DFT results

With PET-OMAD-S (machine-learned potential), we obtain for InSiO₃ (#162) a volume of 14 Å³/atom.
With r2SCAN meta-GGA, we obtain for SrPtGe₃ (#107) (-4.5% biaxial strain in the (001) plane, other dimensions held) a density of states within about 0.2 eV of the Fermi level of 0.268 states/eV per atom, an energy relative to the unstrained cell of 57.35 meV/atom and a mean in-plane stress, positive in tension of -10.98 GPa.
With rev-vdW-DF2, we obtain for Tl2O2ClBr (Pmm2) a volume of 22 Å³/atom.
With OFR2, we obtain for D1a WNi₄ a formation energy of -0.1 eV/atom.
Calculations on Re₂IrNi₃Ga₂ (#115) with DFT-LDA yield a formation energy of 0.0 eV/atom.
With DFT-LDA, we obtain for W3GaC2 (P63/mmc) (at 16 GPa) a density of states within about 0.4 eV of the Fermi level of 0.587 states/eV per atom.
Calculations on Ba₃Cu₂P₄ (#12) with HISS yield a calculated band gap of 0.0 eV.
Calculations on VCrGaC (P63mc) with DFT (PBEsol) yield a volume of 11 Å³/atom.
With DFT-LDA, we obtain for Ni₂Pd₄Cu₃Sn₃ (#156) a density of states within about 0.4 eV of the Fermi level of 0.500 states/eV per atom.
Calculations on NbZrSe₂Te₂ (#8) with r2SCAN+D3(BJ) yield a mean distance from the Nb site to its 6 nearest neighbours of 2.721 Å.
Calculations on K₂Cd (#191) (on the lattice of K2Ag) with SCAN+rVV10 yield a calculated band gap of 0.0 eV.
With rev-vdW-DF2, we obtain for Sn₂Re₂Se₅Te₃ (#156) (at 4 GPa) a calculated band gap of 0.0 eV.
Calculations on Ta₄Nb₇ (#2) with r2SCAN meta-GGA yield a volume of 18 Å³/atom.
Calculations on FeAl (iron monoaluminide) (#221) (+1.6% biaxial strain in the (111) plane) with DFT (PBEsol) yield a lattice constant a of 2.870 Å, a density of 5.822 g/cm³, a mean distance to the nearest neighbour of 2.448 Å, a shortest distance from Al to its first shell of neighbours of 2.448 Å, a longest distance from Al to its first shell of neighbours of 2.497 Å and a strain normal to the (111) plane of -0.651 %. When unstrained FeAl (CsCl type, Pm-3m) is measured, a = 2.908 Å (powder diffraction). When unstrained FeAl (Pm-3m) is measured, the density is 5.56 g/cm³.
Calculations on demicheleite-(Br) (bismuth sulfide bromide) with rev-vdW-DF2 yield a mean electron effective mass of 0.38 m_e.
Calculations on SnH₂F₂ (#15) (at 1 GPa) with r2SCAN+D3(BJ) (remark: doubtful) yield a mean electron effective mass of 0.82 m_e.
Calculations on BaLa2PdO5 (P4/mbm) with DFT (PBEsol) yield a median energy of the optical transitions of 6.748 eV.
Calculations on Sc4AgNi2Cd (R-3m) with r2SCAN meta-GGA yield a formation energy of -0.3 eV/atom.
Calculations on Na₂CuSbS₄ (#38) with DFT (PBEsol) yield a density of states within about 0.2 eV of the Fermi level of 0.655 states/eV per atom.
Calculations on MgHfPtZn (#131) (+3.6% biaxial strain in the (001) plane, other dimensions held) with HSEsol+SOC yield a density of states within about 0.2 eV of the Fermi level of 0.316 states/eV per atom, an energy relative to the unstrained cell of 38.39 meV/atom and a mean in-plane stress, positive in tension of 9.525 GPa.
Calculations on TlInB₂O₆ (#148) with r2SCAN meta-GGA yield a hole mass (harmonic mean over directions) of 1.486 m_e.
With EAM (force field), we obtain for ordered W₀.₅Mo₀.₅ (#35) (+3% biaxial strain in the (001) plane) an energy relative to the unstrained cell of 40.62 meV/atom and a mean in-plane stress, positive in tension of 12.96 GPa.
Calculations on Zn₄SSe₂Te (#121) with HSE06 hybrid DFT yield a formation energy of -0.8 eV/atom.
Calculations on ordered MoS₀.₅Se₁.₅ (#156) (+1.5% biaxial strain in the (0001) plane) with r2SCAN+D3(BJ) yield a volume of 20 Å³/atom.